Computed values

formula & case & method & result \\
\hline
α-cristobalite SiO2(101) with 4.9 single silanols per nm² & reaction O-Ru(C5H5)* + H2 → O-RuH* + CpH (co-reactant's ligand exchange; following O-H* + RuCp2 → O-Ru(C5H5)* + CpH; the grafted Ru is bonded to one O and one OH of the surface), 1.63 nm² cell & r²SCAN+rVV10 & zero-point correction to the activation barrier (from the adsorbed state) 0.05 eV; zero-point correction to the transition-state energy (relative to the separated reactants) 0.21 eV; zero-point correction to the adsorption energy before reaction 0.16 eV; zero-point correction to the reaction energy (from the separated reactants to the separated products) 0.14 eV \\
otherwise clean Si(001) surface in its 2×1 reconstruction under −3.0% in-plane strain & reaction H* + H* → H2(g) (recombinative desorption) at neighbouring atoms of two dimers in one row (Si-H and Si-H), periodic surface cell, 2.22 nm² & r²SCAN+rVV10 & zero-point correction to the activation barrier -0.11 eV \\
otherwise H-covered Si(001) with a (2×1) reconstruction & reaction SiH2CH3* → SiH* + CH4(g) (elimination from an adsorbed fragment; the group's CH3 leaves with one of its own H atoms) at the two atoms of one dimer (Ge-SiH2CH3 and Ge-H), periodic surface cell, 2.36 nm² & r²SCAN+rVV10 & zero-point correction to the activation barrier -0.07 eV; zero-point correction to the reaction energy (to the separated products) -0.02 eV \\
bare Mo(110) & reaction N2H4 → NH2* + NH2* (dissociative adsorption), 1.12 nm² cell & r²SCAN+rVV10 & zero-point correction to the activation barrier (from the adsorbed state) -0.12 eV; zero-point correction to the transition-state energy (relative to the separated reactants) -0.04 eV; zero-point correction to the adsorption energy before reaction 0.08 eV; zero-point correction to the reaction energy (from the separated reactants to the product) -0.04 eV \\
β-Si3N4(0001) with 6.0 NH2 and 6.0 NH per nm² & reaction N-H* + SiMe2(NMe2)2 → N-SiMe(NMe2)2* + CH4 (first ligand exchange), 1.50 nm² cell & r²SCAN+rVV10 & zero-point correction to the activation barrier (from the adsorbed state) -0.09 eV; zero-point correction to the transition-state energy (relative to the separated reactants) -0.07 eV; zero-point correction to the adsorption energy before reaction 0.02 eV; zero-point correction to the reaction energy (from the separated reactants to the separated products) -0.06 eV \\
otherwise H-covered Ge(001)-2×1 & reaction GeH3* + H* → GeH2* + H2(g) (elimination from an adsorbed fragment; the group's H leaves with the other site's H) at the two atoms of one dimer (Ge-GeH3 and Ge-H), 2.56 nm² cell & r²SCAN+rVV10 & zero-point correction to the activation barrier -0.10 eV \\